First-principles data

15R-zinc sulphide (R3m, No. 160) (-1.5% [0001] uniaxial strain) was studied in HSE06, where its computed band gap equals 3.37 eV. Experimentally, unstrained ZnS (β (cubic)) has a band gap of 3.6 eV (direct). Within HSE06, La2Cr3Si (P6_3/mmc, No. 194) (fixed U2Cr3Si cell) is found to have a computed band gap of 0.00 eV.